Simulation summary

We ran r²SCAN molecular dynamics on the recoil ejection of I from the surface of dimerized Si(100) (2×1) carrying 5.1 I atoms/nm² on former H sites of an adlayer of one H per dimer atom (kick along the outward normal to the I atom, which has 1 I-Si bond to the surface and is outermost, 1.18 nm² cell at 0 K, one trajectory after a recoil of 4.136 eV) and found that its height gained by the iodine atom after 22.79 fs is 0.55 Å, its height gained by the iodine atom after 44.79 fs is 1.01 Å, its height gained by the iodine atom after 73.39 fs is 1.51 Å, its height gained by the iodine atom after 112.99 fs is 2.01 Å and its height gained by the iodine atom after 165.79 fs is 2.52 Å.
We ran PBEsol on HSE06 geometries on Mg on Hf's site next to S on O's site in monoclinic HfO2 in P21/c (charge -1, spin 1/2, on the O site with 3 Hf at a mean 2.08 Å, about C1 symmetry, nucleus: Hf with 7 O at 2.05 to 2.27 Å and 1 S at 2.88 Å, 2.88 Å from the atom with the most spin) (remark: this charge is never the stable one) and found that its integrated spin magnetization in the atom's Voronoi volume is -0.006 electrons.
We ran r²SCAN on HSE06 geometries on Ta on Hf's site next to Y on Zr's site in HfZrO4 in Pc (polar orthorhombic phase, Hf and Zr in alternate (001) planes, charge +1, spin 1/2, about C1 symmetry, nucleus: Ta with 7 O at 1.92 to 2.26 Å, part of the defect, 4.84 Å from the atom with the most spin) (remark: a lower, rearranged state exists) and found that its integrated spin magnetization in the atom's Voronoi volume is 0.000 electrons.
When Be on Al's site in wurtzite AlN in P63mc (charge 0, spin 1/2, about C3v symmetry, nucleus: N with 4 Al at 1.89 to 1.90 Å, 2.88 Å from the atom with the most spin, mean of 3 alike) is calculated with PBEsol on HSE06 geometries, the ¹⁴N isotropic hyperfine coupling constant is 2.40 MHz, the nitrogen-14 anisotropic hyperfine parameter (A∥ − a)/2 is 2.92 MHz, the e²Qq/h (¹⁴N) is 0.28 MHz and the integrated spin magnetization in the atom's Voronoi volume is 0.055 electrons.